{"compound": "(10-11) ScNi6Ge4 surface", "space_group": "#166", "method": "r²SCAN", "adsorption energy of whole CO2 in r2SCAN [eV]": -1.37}
{"compound": "(10-12) CePdAs surface", "space_group": "#194", "method": "r²SCAN", "adsorption energy of whole CO2 in r2SCAN [eV]": -1.62}
{"compound": "(0001) ScFe6Sn6 surface", "space_group": "#191", "method": "r²SCAN", "adsorption energy of whole CO2 in r2SCAN [eV]": -0.08}
{"compound": "(111) Fe6Sn23 surface", "space_group": "#225", "method": "r²SCAN", "adsorption energy of whole CO2 in r2SCAN [eV]": -0.08}
{"compound": "(110) La2MgSi2 surface", "space_group": "#127", "method": "r²SCAN", "adsorption energy of whole CO2 in r2SCAN [eV]": -2.64}
{"compound": "(010) Hf2Sb3Te surface", "space_group": "#8", "method": "r²SCAN", "adsorption energy of whole CO2 in r2SCAN [eV]": -3.14}
{"compound": "MnCo7", "space_group": "Fm-3m", "system": "(111) surface", "method": "r²SCAN", "adsorption energy of whole CO2 in r2SCAN [eV]": -0.71}
{"compound": "(100) Ho2MgGe2 surface", "space_group": "#127", "method": "r²SCAN", "adsorption energy of whole CO2 in r2SCAN [eV]": -2.72}
{"compound": "(001) YCu9Sn2 surface", "space_group": "#127", "method": "r²SCAN", "adsorption energy of whole CO2 in r2SCAN [eV]": -0.32}
{"compound": "(112) CaBe2Ge2-type LaNi2As2 surface", "method": "r²SCAN", "adsorption energy of whole CO2 in r2SCAN [eV]": -1.38}
{"compound": "CeNiCu", "space_group": "C2/m", "system": "(20-1) surface", "method": "r²SCAN", "adsorption energy of whole CO2 in r2SCAN [eV]": -2.51}
{"compound": "CuGa3As2Te2", "space_group": "P-4m2", "system": "(001) surface", "method": "r²SCAN", "adsorption energy of whole CO2 in r2SCAN [eV]": -0.10}